First-principles data

## trigonal Sc2TiN3 in P-3m1
DFT-r2SCAN results
volumetric mass density: 4.68 g/cm³
E_hull (compound itself excluded from the hull): 1 meV per atom
E_coh per atom: 6.61 eV per atom
N(EF): 0.22 per eV per atom

## padmaite (BiPdSe)
r2SCAN+rVV10 results
volumetric mass density: 9.71 g/cm³
E_hull (compound itself excluded from the hull): -32 meV per atom
E_coh per atom: 3.65 eV per atom
N(EF): 0.39 per eV per atom
lab value: density 9.86 g/cm³ (padmaite)

## Gd2SeI2 in R-3m
r2SCAN+rVV10 results
volumetric mass density: 6.73 g/cm³
E_hull (compound itself excluded from the hull): -17 meV per atom
E_coh per atom: 4.60 eV per atom
N(EF): 0.21 per eV per atom

## tetragonal Ba5InI4 in I4/m
DFT-r2SCAN results
volumetric mass density: 4.81 g/cm³
E_hull (compound itself excluded from the hull): -6 meV per atom
E_coh per atom: 3.18 eV per atom
N(EF): 0.33 per eV per atom

## hexagonal NdRu3B2 in P6/mmm
DFT-r2SCAN results
volumetric mass density: 9.68 g/cm³
E_hull (compound itself excluded from the hull): 39 meV per atom
N(EF): 0.60 per eV per atom

## orthorhombic Ag8Se in Cmmm
r2SCAN+rVV10 results
volumetric mass density: 9.49 g/cm³
E_hull (compound itself excluded from the hull): 39 meV per atom
E_coh per atom: 3.12 eV per atom
N(EF): 0.22 per eV per atom

## Ba7SrTi8O24 in I4mm
DFT-HSE06 results
volumetric mass density: 5.90 g/cm³
E_hull (compound itself excluded from the hull): 4 meV per atom

## tetragonal Li4WO5 in I4
DFT-r2SCAN results
volumetric mass density: 5.48 g/cm³
E_hull (compound itself excluded from the hull): 30 meV per atom
E_coh per atom: 5.21 eV per atom

## tetragonal Ti6TaRh5 in P4/mmm
DFT-r2SCAN results
volumetric mass density: 8.97 g/cm³
E_hull (compound itself excluded from the hull): 41 meV per atom
E_coh per atom: 5.95 eV per atom
N(EF): 0.96 per eV per atom

## tetragonal PrMgPb in I4/mmm
DFT-r2SCAN results
volumetric mass density: 7.20 g/cm³
E_hull (compound itself excluded from the hull): -69 meV per atom
N(EF): 0.39 per eV per atom

## hexagonal HfN in P6_3/mmc
DFT-r2SCAN results
volumetric mass density: 13.75 g/cm³
E_hull (compound itself excluded from the hull): -61 meV per atom
E_coh per atom: 7.49 eV per atom
N(EF): 0.10 per eV per atom
lab value: HfN (NaCl type, Fm-3m): cohesive energy 8.03 eV per atom; HfN (fcc, Fm-3m): density 13.84 g/cm³ (theoretical density)

## monoclinic LiWP2O7 in C2
r2SCAN+U results
volumetric mass density: 4.86 g/cm³
E_hull (compound itself excluded from the hull): 14 meV per atom

## monoclinic Ba3V4O13 in C2/c
DFT-PBEsol results
volumetric mass density: 4.12 g/cm³
E_hull (compound itself excluded from the hull): 0 meV per atom

## Ag2HgSnSe2S2 in C2
r2SCAN+rVV10 results
volumetric mass density: 6.08 g/cm³
E_hull (compound itself excluded from the hull): 26 meV per atom
E_coh per atom: 3.04 eV per atom

## monoclinic InTa3O9 in P2_1/m
DFT-r2SCAN results
volumetric mass density: 8.49 g/cm³
E_hull (compound itself excluded from the hull): 55 meV per atom
E_coh per atom: 6.81 eV per atom

## zinc-blende BP in F-43m
r2SCAN+rVV10 results
volumetric mass density: 2.99 g/cm³
E_hull (compound itself excluded from the hull): -303 meV per atom
E_coh per atom: 5.41 eV per atom
lab value: density 2.97 g/cm³ (cubic, theoretical density), cohesive energy 5.04 eV per atom (heats of formation)

## monoclinic Hf2Ti2C3 in C2/m
r2SCAN+rVV10 results
volumetric mass density: 8.97 g/cm³
E_hull (compound itself excluded from the hull): 14 meV per atom
E_coh per atom: 7.60 eV per atom
N(EF): 0.34 per eV per atom

## monoclinic Li11TiP5 in Cm
DFT-PBEsol results
volumetric mass density: 1.82 g/cm³
E_hull (compound itself excluded from the hull): 41 meV per atom

## monoclinic SrTa2O6 in C2/c
r2SCAN+rVV10 results
volumetric mass density: 7.91 g/cm³
E_hull (compound itself excluded from the hull): 93 meV per atom
E_coh per atom: 7.22 eV per atom

## alpha-Si3N4
DFT-r2SCAN results
volumetric mass density: 3.19 g/cm³
E_hull (compound itself excluded from the hull): -497 meV per atom
E_coh per atom: 6.02 eV per atom
lab value: density 3.18 g/cm³ (α, ceramic, sintered), cohesive energy 3993.2 kJ/mol (α)

## triclinic Rb4SnO4 in P-1
DFT-r2SCAN results
volumetric mass density: 4.29 g/cm³
E_hull (compound itself excluded from the hull): -77 meV per atom
E_coh per atom: 3.58 eV per atom

## monoclinic La2SiO5 in P2_1/c
DFT-r2SCAN results
volumetric mass density: 5.46 g/cm³
E_hull (compound itself excluded from the hull): -35 meV per atom
E_coh per atom: 6.95 eV per atom

## tetragonal Hg2GeSiAs4 in I-4
r2SCAN+rVV10 results
volumetric mass density: 6.81 g/cm³
E_hull (compound itself excluded from the hull): 43 meV per atom
E_coh per atom: 2.84 eV per atom
N(EF): 0.00 per eV per atom

## ScZr2N3 in I4/mmm
DFT-r2SCAN results
volumetric mass density: 6.30 g/cm³
E_hull (compound itself excluded from the hull): 5 meV per atom
N(EF): 0.24 per eV per atom

## tetragonal Ac4GeSe3 in I4/mmm
DFT-r2SCAN results
volumetric mass density: 7.76 g/cm³
E_hull (compound itself excluded from the hull): -3 meV per atom
E_coh per atom: 5.13 eV per atom
N(EF): 0.38 per eV per atom

## V3Si2O8 in P21/c
r2SCAN+U+rVV10 results
volumetric mass density: 3.98 g/cm³
E_hull (compound itself excluded from the hull): 43 meV per atom

## monoclinic Mg2Ge2SbP3 in C2
DFT-r2SCAN results
volumetric mass density: 3.52 g/cm³
E_hull (compound itself excluded from the hull): 74 meV per atom
E_coh per atom: 3.29 eV per atom

## monoclinic CdSn3Ta2O9 in Cm
DFT-r2SCAN results
volumetric mass density: 7.47 g/cm³
E_hull (compound itself excluded from the hull): 96 meV per atom
E_coh per atom: 5.57 eV per atom

## rhombohedral Ca2Rh3Ge in R-3m
DFT-r2SCAN results
volumetric mass density: 7.27 g/cm³
E_hull (compound itself excluded from the hull): -34 meV per atom
E_coh per atom: 4.74 eV per atom
N(EF): 0.49 per eV per atom

## Hf2PtN in Cmcm
DFT-r2SCAN results
volumetric mass density: 15.70 g/cm³
E_hull (compound itself excluded from the hull): 118 meV per atom
E_coh per atom: 7.25 eV per atom
N(EF): 0.60 per eV per atom

## In4SbP3 in Amm2
r2SCAN+rVV10 results
volumetric mass density: 5.06 g/cm³
E_hull (compound itself excluded from the hull): 47 meV per atom
E_coh per atom: 3.27 eV per atom
N(EF): 0.00 per eV per atom

## orthorhombic TaNb2WS8 in Imm2
rev-vdW-DF2 results
volumetric mass density: 5.97 g/cm³
E_hull (compound itself excluded from the hull): 9 meV per atom
N(EF): 0.64 per eV per atom